Simulation summary

| formula | symmetry | case | method | remark | VBM depth below vacuum [eV] |
|---|---|---|---|---|---|
| SnGe2STe2(010) slab | Cm | 4.2 Å thick film | PBE | - | 4.86 |
| β-Ga2O3(100) slab | - | 12.1 Å thick film | HSE06@PBE | - | 8.40 |
| Ge4SSe3 | - | sheet | LDA | - | 4.43 |
| SnSSe | C2/m | free-standing 2D crystal, thickness of 2 layers | PBE+D3(BJ) | - | 6.14 |
| ordered WS0.25Se1.75 | Cm | free-standing 2D crystal, layer number N = 1 | r²SCAN+D3(BJ) | doubtful | 5.29 |
| GaAlS3(010) slab | C2/m | 7.2 Å thick film | HSE06@PBE | - | 6.00 |
| WSe2 | - | Mo substituting for W in a sheet, 1 in 12 | PBE | - | 5.09 |
| Ge(001) slab | - | film thickness: 5.7 Å, termination: H | PBE | - | 5.11 |